Computed values

Phosphorus replacing tellurium (site 3 of 3) in Mg<sub>2</sub>Zn<sub>2</sub>SeTe<sub>3</sub> [Pm] (biaxially strained by +2% in (001) (hexagonal {0001}), doped at 1 in 12) was studied in GGA-PBEsol, where its calculated occupied-unoccupied gap equals 0.000 eV.
Within PBE+U, the (100) facet of Li<sub>2</sub>CrF<sub>6</sub> [P4<sub>2</sub>/mnm] (4.6 Å thick film) is found to have a total magnetic moment per atom of 0.2 Bohr magnetons per atom.
TaW<sub>2</sub>MoS<sub>8</sub> [Pmm2] was studied in PBE+D3(BJ), where its bulk modulus B equals 63 GPa.
Within GGA-PBE, the (100) surface of InGaSeTe [C2] (12.7 Å film) is found to have a surface energy γ of 0.1 J m⁻².
Within PBEsol+D3(BJ)+SOC, 4H-Ge [P6<sub>3</sub>/mmc] is found to have a calculated energy gap of 0.0 eV.
Within PET-MAD-S 1.6 (machine-learned potential), ZrTaS<sub>2</sub>Se<sub>2</sub> [Pm] (remark: doubtful: it includes the strain energy of another functional's geometry) is found to have an E<sub>form</sub> of -1.3 eV per atom.
Within GGA-PBEsol, Mg<sub>9</sub>Te<sub>8</sub>S [R3m] (distant dopant pair) is found to have a pair interaction energy E<sub>int</sub> (negative values indicate attraction) of -0.092 eV.
Within GGA-PBE, a free-standing 2D crystal of ordered BiSbSe0.5S0.5Te2 is found to have a mixing enthalpy ΔH<sub>mix</sub> with respect to BiSbSeTe<sub>2</sub> and BiSbSTe<sub>2</sub> in the same 2D structure of -2.239 meV per atom.
Within PET-OMat-S+D3(BJ) (machine-learned potential), a sheet of VSn4S10 [C2/m] (1 layer) is found to have a cleavage energy of 0.3 J m⁻².
A 2D sheet of BN [Fmm2] (3-layer stack) was studied in r2SCAN meta-GGA, where its electron affinity equals 1.6 eV. As measured, BN (cubic, F-43m) has an electron affinity of -0.3 eV.
Lead replacing indium in InGa<sub>3</sub>Se<sub>3</sub>S [P3m1] (biaxially strained by +2% in the ordered crystal's own (0001) plane, 1 out of 4) was studied in PBE+D3(BJ), where its energy of substitution equals 1.4 eV.
A sheet of SnGeTe3Se was studied in GGA-PBE (remark: doubtful: the cell and its end members may not have kept one structure), where its mixing enthalpy ΔH<sub>mix</sub> with respect to SnGeSe<sub>4</sub> and SnGeTe<sub>4</sub> in the same 2D structure equals 21.34 meV per atom.